Calculated properties

Hg$_{4}$Te$_{3}$Se (P$\bar{4}$3m) by DFT-HSE06 => alloy formation enthalpy from the F$\bar{4}$3m parent compounds HgTe and HgSe 9.112 meV atom⁻¹
Cd$_{4}$S$_{2}$SeTe (Amm2) by vdW-DF-C09 => calculated smallest valence-to-conduction band gap at the same k-point 0.353 eV
SrCaO$_{4}$ (C2), -3% biaxial strain in the (001) plane by PBE0 => calculated smallest valence-to-conduction band gap at the same k-point 6.331 eV
HfZrSe$_{3}$Te (P3m1), +2% biaxial strain in the (0001) plane by rev-vdW-DF2 => DOS near E$_{F}$ (about ±0.2 eV) 0.146 states/eV per atom, strain energy 7.469 meV atom⁻¹, direction-averaged in-plane stress σ$_{ip}$ (positive for tension) 2.261 GPa
Ti$_{3}$Ge$_{4}$Si$_{2}$ (C222) by DFT-r2SCAN => ΔE$_{f}$ -0.41 eV/atom
CuAlS$_{2}$ (P$\bar{4}$m2) by rSCAN (remark: doubtful: it includes the strain energy of another functional's geometry) => ΔE$_{f}$ -0.98 eV/atom
Rh2PtGa (P4/mmm) by DFT-r2SCAN => ΔE$_{f}$ -0.36 eV/atom
RbKF$_{2}$ (R$\bar{3}$m) by PBEsol+D3(BJ) => mean atomic volume 19.4 A^3/atom
Sn2SiC (P3m1), +1% uniaxial strain along [0001] by PET-OMat-S (machine-learned potential) => lowest Γ-point phonon frequency excluding acoustic modes (imaginary reported as negative) 60.26 cm⁻¹
V$_{2}$Ir$_{3}$ (Immm), at 12 GPa by DFT (LDA) => DOS near E$_{F}$ (about ±0.2 eV) 0.954 states/eV per atom
GeSi$_{3}$ (P$\bar{4}$m2), at 1 GPa by DFT-HSE06 => calculated smallest valence-to-conduction band gap at the same k-point 1.234 eV
ScAlNAs (R3m) by PET-OMat-S (machine-learned potential) => lowest Γ-point phonon frequency excluding acoustic modes (imaginary reported as negative) 18.17 cm⁻¹
ZrTi$_{2}$N (Cmmm) by SevenNet-l3i5 (machine-learned potential) => polycrystalline shear modulus in the Voigt-Reuss-Hill approximation 44.42 GPa, E$_{VRH}$ 118.0 GPa, isotropic Poisson ratio (VRH) 0.329, polycrystalline P-wave velocity 5.643 km s⁻¹, transverse elastic wave velocity in the polycrystal 2.852 km s⁻¹, elastic-constant Debye temperature T$_{D}$ 383.6 K
Ba$_{3}$Zn$_{2}$O$_{5}$ (Immm) by r2SCAN+rVV10 => calculated VBM–CBM gap 0.53 eV
CsIF (I4/mmm) by DFT-r2SCAN => calculated smallest valence-to-conduction band gap at the same k-point 2.272 eV
CuAl2-type RhZr$_{2}$ by HISS => calculated VBM–CBM gap 0.00 eV; vs experiment: band gap 0 eV (a metal, no gap)
W$_{2}$CuPd$_{3}$ (Pmm2), on the lattice of W2PtPd3 by DFT-PBEsol => lowest Γ-point phonon frequency excluding acoustic modes (imaginary reported as negative) 67.21 cm⁻¹
Zr$_{3}$Te$_{2}$ (I4/mmm) by optPBE-vdW => lowest Γ-point phonon frequency excluding acoustic modes (imaginary reported as negative) 57.47 cm⁻¹
Ag$_{2}$ZnAsS$_{4}$ (I$\bar{4}$2m), on the lattice of Cu2ZnAsS4 by WC => DOS near E$_{F}$ (about ±0.2 eV) 0.270 states/eV per atom
Rb$_{2}$LiInBr$_{2}$Cl$_{4}$ (P$\bar{1}$) by DFT-HSE06 => calculated smallest valence-to-conduction band gap at the same k-point 4.429 eV
In$_{2}$AlN$_{3}$ (P$\bar{3}$m1), at 9 GPa by GLLB-SC => calculated smallest valence-to-conduction band gap at the same k-point 2.494 eV
Ta$_{3}$NbN$_{4}$ (Pmm2) by DFT-PBEsol => bulk modulus 357 GPa
Al2CO (R-3m), +2.25% biaxial strain in the (10-10) plane, other dimensions held by DFT-r2SCAN => avg. NN distance r$_{NN}$ 1.973 angstrom, shortest Al–neighbor distance in the first coordination shell 1.932 angstrom, first-shell Al bond distance (max.) 2.243 angstrom
ZnIn2SiN4 (I-42m) by GW (G0W0@r2SCAN) => calculated VBM–CBM gap 2.13 eV
LiBSiS$_{4}$ (I$\bar{4}$) by DFT-PBEsol => hole effective mass (harmonic mean over directions) 0.611 m0, polycrystalline shear modulus in the Voigt-Reuss-Hill approximation 25.12 GPa, E$_{VRH}$ 64.18 GPa, c$_{11}$ 82.46 GPa, c$_{12}$ 17.22 GPa
PdPbF$_{6}$ (R$\bar{3}$), -1% biaxial strain in the (0001) plane by optB88-vdW => mean atomic volume 15.3 A^3/atom
LiCa2PO (P4/mmm) by r2SCAN+D3(BJ) => hole effective mass (harmonic mean over directions) 0.225 m0
CdSn3O4 (Amm2), +2% biaxial strain in the (001) plane by HSE06+D3(BJ) (remark: doubtful) => calculated VBM–CBM gap 0.72 eV
MgNiO$_{2}$ (Pmmm) by DFT-HSE06 => mean atomic volume 9.1 A^3/atom
In$_{4}$PAsSb$_{2}$ (Pmm2) by PET-OMat-S (machine-learned potential) (remark: without LO-TO splitting) => highest phonon wavenumber at q = 0 (without LO–TO splitting) 265 cm⁻¹
Si$_{3}$CSn$_{2}$ (Imm2), -1.5% biaxial strain in the (100) plane by DFT-r2SCAN => first-shell C bond distance (max.) 2.274 angstrom, (100) out-of-plane strain 1.023 %
In4BSb5 (R3m) by DFT-PBEsol => ΔE$_{f}$ 0.19 eV/atom